ZrAuIn (space group P63/mmc) | HSE (remark: doubtful: it includes the strain energy of another functional's geometry) | relative energy E_rel (reference: F4̄3m structure): 91.59 meV per atom
ZrPdSn (space group F4̄3m), -1% isotropic strain within the (111) plane | PET-MAD-S 1.6 (machine-learned potential) | strain energy E_s: 2.947 meV per atom | average in-plane stress (tensile positive): -2.274 GPa
InScAl3N5 (space group R3m), +1.2% uniaxial strain along [0001] | GGA-PBEsol (remark: without LO-TO splitting) | top zone-centre optical mode: 793 cm-1
CsCl-type InLa (space group Pm3̄m) | r²SCAN | calculated density: 6.792 g cm⁻³ | mean nearest-neighbour (NN) spacing: 3.428 Å | length of lattice vector a: 3.958 Å | ⟨d_NN⟩ (In site, 8-fold coordination): 3.428 Å; vs experiment: a = 3.985 Å (CsCl type, 298 K)
ZrPt₃S₈ (space group P3̄m1) | r²SCAN | calculated direct gap E_g,dir: 1.081 eV
LaAgCdSb₂ (space group P3m1) | GGA-PBEsol | lowest optical-branch frequency at the BZ center (negative for an imaginary mode): 42.15 cm-1
MgAuSb (space group F4̄3m) | GGA-PBEsol | Hill shear modulus: 28.17 GPa | E_Hill: 75.63 GPa | C11: 104.7 GPa | C12: 67.70 GPa | C44: 37.33 GPa | frequency of the highest optical mode at Γ in the computed cell: 219.8 cm-1
GaAl₄As₅ (space group Cm) | GFN1-xTB (tight binding) | bulk elastic modulus: 65 GPa